DFT (r2SCAN) run on Co2NiPt3 (Cmmm) finished: heat of formation = -0.14 eV per atom
DFT (r2SCAN) run on Co₃MnTi₄ (P4/mmm) finished: heat of formation = -0.35 eV per atom
r²SCAN+rVV10 run on AgHg2NpO6 (P-1) finished: heat of formation = -1.35 eV per atom
r²SCAN+rVV10 run on CdAgRbTe₂ (I4̄m2) finished: heat of formation = -0.68 eV per atom
DFT (r2SCAN) run on Ta3W (Cm) finished: heat of formation = -0.03 eV per atom
r²SCAN+rVV10 run on Cs2PtI6 (Fm-3m) finished: heat of formation = -0.97 eV per atom
r²SCAN+U run on Ag₂MnB₂O₆ (R3̄) finished: heat of formation = -1.75 eV per atom
DFT (r2SCAN) run on ErLiGe (P6̄2m) finished: heat of formation = -0.81 eV per atom
DFT (r2SCAN) run on Nb2FeAl3 (P63/mmc) finished: heat of formation = -0.41 eV per atom
r²SCAN+U run on Cs2KPuBr6 (Fm-3m) finished: heat of formation = -2.04 eV per atom
DFT (r2SCAN) run on TiZr₂ (Pnma) finished: heat of formation = 0.06 eV per atom
DFT (r2SCAN) run on RuNiP (P4/nmm) finished: heat of formation = -0.59 eV per atom
DFT (r2SCAN) run on Ga₃La₄Ge (Pmm2) finished: heat of formation = -0.78 eV per atom
DFT (r2SCAN) run on SnTa₃C₂ (P6₃/mmc) finished: heat of formation = -0.47 eV per atom
DFT (r2SCAN) run on IrMoZr₂ (P4/mmm) finished: heat of formation = -0.54 eV per atom
DFT (r2SCAN) run on CuPt₁₂Ni₆ (R3̄) finished: heat of formation = -0.09 eV per atom
DFT (r2SCAN) run on Be₂Co (Cmcm) finished: heat of formation = -0.22 eV per atom
r²SCAN+rVV10 run on C8H9F2N3O4 (P21) finished: heat of formation = -0.49 eV per atom
r²SCAN+U run on PuK₂CsCl₆ (R3) finished: heat of formation = -2.34 eV per atom
r²SCAN+U run on Fr2RbNiF6 (I4/mmm) finished: heat of formation = -2.62 eV per atom
DFT (r2SCAN) run on AlCo₅Hf₂B₂ (P4/mbm) finished: heat of formation = -0.55 eV per atom
r²SCAN+U run on CrLuSr₂O₆ (C2/m) finished: heat of formation = -2.94 eV per atom
DFT (r2SCAN) run on IrCs₄O₆ (R3̄c) finished: heat of formation = -1.26 eV per atom
DFT (r2SCAN) run on AlZnLa₄ (C2/m) finished: heat of formation = -0.25 eV per atom